## a free-standing (101) film of 8 cation layers cut from polar orthorhombic (Pca21) HfO2, polar axis c, with 1 × (F⁻ added on the positive face and O replaced by F on the negative face) per 36 Å² cell
r2SCAN+rVV10 results
remark: not checked against measurements
Δd_1,2/d_bulk (cation layers counted from the positive-polarization face): -8.8 %
Δd_2,3/d_bulk (cation layers counted from the positive-polarization face): 0.8 %
Δd_3,4/d_bulk (cation layers counted from the positive-polarization face): 0.2 %
Δd_4,5/d_bulk (cation layers counted from the positive-polarization face): 0.4 %
Δd_5,6/d_bulk (cation layers counted from the positive-polarization face): -1.9 %
Δd_6,7/d_bulk (cation layers counted from the positive-polarization face): 5.7 %

## NH2⁻ formation from gaseous HfCl(NH2)3 by electron-induced ion-pair dissociation, leaving HfCl(NH2)2⁺
ωB97M-V//ωB97X-D3(BJ) results
remark: not checked against measurements
thermochemical threshold at 0 K: 10.40 eV

## Au_5 cluster on the clean TaC(100) surface, unreacted adsorbed state
RPBE results
remark: the same calculation in r2SCAN+rVV10 missed its lab check; a larger cell may hold a lower, longer shape
energy of the heaped or upright form less the flat-lying form: 0.60 eV

## H-covered Ge(001)-2×1, band of the wag of GeH2 bonded to two Ge (mixed with the twist of GeH2 bonded to two Ge; 2 modes per cell) at the reacting site before the step H* + H* → H2(g) (with both atoms from the first of two neighbouring top atoms that aren't dimerised (GeH-H and GeH-H); each site atom also has an outer H), 2.6 nm² cell
r2SCAN+rVV10 results
remark: not checked against measurements; this method's intensities are noisy on Si and Ge, and weak ones by twofold or more
infrared intensity per cell for polarization perpendicular to the surface: 0.0 km/mol

## amorphous In-Ga-Zn oxide (In:Ga:Zn = 5:1:3), H atom (neighbours Zn at 1.69 Å (which has 4 O), In at 2.20 Å (5 O); nearest O at 2.42 and 2.42 Å) with the most spin in its sphere at interstitial H (charge 0; as H on metal; nearest metals Zn at 1.7 Å, In at 2.2 Å, Zn at 2.6 Å, Ga at 3.0 Å and Ga at 3.2 Å)
r2SCAN results
remark: a learned potential made the glass; the structure isn't a minimum in HSE06; this form is never the stable one in HSE06
l = 0 component of the spin population in the atom's PAW augmentation sphere: 0.222 electrons

## reaction of HF with Si(GeH3)2(SiH3)(SiH2OH) in water to give SiH2F(OH) and SiH(GeH3)2(SiH3), un-ionized molecules at 1 M in pure water, without explicit solvation
ωB97M-V/SMD//B3LYP-D4 results
remark: checked against only a few measurements; the continuum hydrates HF too weakly
reaction Gibbs energy Δ_rG at 25 °C: -137.3 kJ mol⁻¹
E_el(products) − E_el(reactants): -127.4 kJ mol⁻¹

## Σ3 (111)[1-10] symmetric tilt CSL boundary in CsCl-type NiAl with Ni substituted by Cl, solute coverage of one atom per 0.57 nm²
RPBE results
remark: not checked against measurements
Rice-Wang change in work of separation per solute atom, solute at its most stable site on either fracture surface (negative if embrittling): -4.29 eV

## amorphous In-Ga-Zn oxide (In:Ga:Zn = 10:1:1), O atom (bonded to 3 In and 1 Ga; to 2 In and 1 Ga without the defect; 3.93 Å from the defect) at interstitial H (charge +1; as a hydroxyl; nearest metals In at 2.5 Å, In at 2.6 Å, In at 2.8 Å, In at 2.9 Å and In at 2.9 Å)
r2SCAN results
remark: not checked against measurements; a learned potential made the glass; the structure isn't a minimum in HSE06; includes a lasting rearrangement of the glass; without the cell's charged background, about 0.2 eV higher per unit of positive charge; with the core hole its sign may differ
initial-state O 1s core-level binding energy shift relative to the O average in the defect-free film: 0.50 eV
change in the atom's initial-state O 1s binding energy on introducing the defect: 0.52 eV

## porous organosilicate glass (SiCOH) with two methyl groups to three Si (modelled as Si27C18O45H54), one CO2 molecule, at one cell's bottleneck, centred 2.64 Å from the nearest atom of the undisturbed glass, closest contact C to H 2.75 Å
transition-state theory on r2SCAN+rVV10 results
remark: not checked against measurements; the glass is a bond-switching model; may hold only below about 10^5 Pa; one of the path's saddles is unconfirmed, so the barrier may be too low; a lower path may be missing; uncertain by an order of magnitude or more; a real film may be far more permeable
decadic logarithm of the gas permeability coefficient in mol·m⁻¹·s⁻¹·Pa⁻¹ for that cell at infinite dilution and 25 °C: -11.2

## a-InGaZnO (In:Ga:Zn = 1:3:2), O atom (neighbours Ga at 1.82 Å (which has 5 O), Zn at 1.91 Å (4 O), Zn at 2.07 Å (5 O)), defect-free quenched configuration #4, spectral broadening 1 eV, measured ZnO peak used as the energy calibration standard
LAK with a full core hole on r2SCAN geometries results
remark: such values missed their lab check; a learned potential made the glass
leading-edge position of the O K-edge XAS at σ_abs = 0.25 Mb: 532.09 eV
center of mass of the O K-edge XAS spectrum between 528 and 548 eV: 538.62 eV
position of the 1st of 4 absorption peaks at the O K edge: 534.4 eV
energy of the 2nd of 4 maxima in the oxygen K-edge X-ray absorption spectrum: 536.9 eV
E_peak (O K-edge absorption, peak 3 of 4): 539.4 eV
energy position of peak 4 of 4 in the O K-edge X-ray absorption near-edge structure: 546.5 eV

## neutral complex [Ti(SO3)(OH)2(H2O)2] in water, distorted octahedral, singlet, ligand bound by 2 O; ligand, in any protonation state: sulfite
B3LYP-D4/C-PCM with no outer waters results
highest harmonic frequency: 3824 cm^-1

## Al3Nb [I4/mmm], antisite mixing between the sublattices, D0₂₂-type, Bragg-Williams order parameter 0.50, ordered: 1, random: 0
r2SCAN on PBEsol geometries results
remark: a cell changed shape, which a film might not allow
estimated relative weight of Al states in the Fermi-level PDOS: 20 %
estimated relative weight of Nb states in the Fermi-level PDOS: 80 %